Formula  Symmetry  System  Theory  Remark  Result
SiCl₄ on a tetragonal MoSi₂(110) surface terminated by both Mo and Si atoms  -  -  detailed balance with unit sticking on RPBE//rev-vdW-DF2  the same calculation in rev-vdW-DF2 missed its lab check on binding energies  log10 of the desorption rate constant in s⁻¹ (200 °C) 12.5; log10 of the desorption rate constant in s⁻¹ (300 °C) 13.0; log10 of the desorption rate constant in s⁻¹ (400 °C) 13.3
the third transition state in the aqueous cleavage of the Si-N bond of SiF3-NHSi(OH)3 (a cluster model of silicon nitride) by HF2⁻  -  3 further explicit waters, etchant at 1 mol/L, associative path; at this point: Si-O forms  B3LYP-D4/C-PCM  -  Si-N distance (bond to the leaving group) 1.930 Å; magnitude of the imaginary frequency 89 cm-1; Si-O distance (forming bond) 3.195 Å; angle between the forming bond and the bond to the leaving group 89 degrees
amorphous 3:1:2 indium-gallium-zinc oxide  -  O atom (bonded to 2 In and 2 Zn; to 1 In and 2 Zn without the defect; 3.00 Å from the defect) at interstitial H (charge -1; as H on metal; nearest metals Ga at 1.6 Å, Zn at 2.1 Å, In at 3.1 Å, Zn at 3.2 Å and In at 3.3 Å)  HSE06 on r2SCAN geometries  such values missed their lab check; a learned potential made the glass; usually not the lowest form at this charge; includes a lasting rearrangement of the glass  quadrupole coupling C_Q of ¹⁷O 1.62 MHz
Ta₂Si  No. 140  Ta self-interstitial  DFT-r2SCAN  not checked against measurements; its lowest form is Ta on Si's site plus Si interstitial  migration volume (in the basal plane) -1.3 Å³; Vineyard attempt frequency (in the basal plane) 10 THz; magnitude of the saddle's imaginary frequency (in the basal plane) 1.9 THz
P63mc 4H-SiC with 2.78% As occupancy of the C sublattice (1.3×10²¹ cm⁻³)  -  neutral dopant in a periodic supercell, hexagonal site with 4 Si neighbors, undoped r2SCAN lattice parameters, 3m site symmetry, without SOC  HSE06 on r2SCAN geometries  this method missed its lab check; another form is close in energy, and other methods may prefer it  optical effective mass (undoped host with as many electrons in rigid bands) 0.433 m_e; unscreened plasma energy (undoped host with as many electrons in rigid bands) 2.07 eV
freestanding (010)-oriented HfO₂ thin film 6 cation layers thick, cut from the ferroelectric orthorhombic Pca2_1 phase  -  polar axis: c, adsorbed HF: 2 per face, cell area: 26 Å²  one-shot HSE06 on r2SCAN+rVV10 orbitals and geometries  this method missed its lab check; sensitive to the arrangement of H; the k-mesh can miss a band edge  ionisation energy (from the bulk band edge, mean of both faces) 8.64 eV
the gas-phase ion-pair formation e⁻ + EtPO3H2 → CH3CH2PO2OH⁺ (rearranged) + H⁻ + e⁻  -  parent molecule: ethylphosphonic acid  PBE0-D3(BJ)//ωB97X-D3(BJ)  not checked against measurements  thermochemical threshold energy at 0 K 11.60 eV
ZnBr/Mo(110)  -  -  rev-vdW-DF2  -  net Bader charge on the adsorbate -0.41 e; work function change on adsorption (one adsorbate per 1.12 nm²) -0.12 eV; highest harmonic wavenumber of the adsorbate 185 cm-1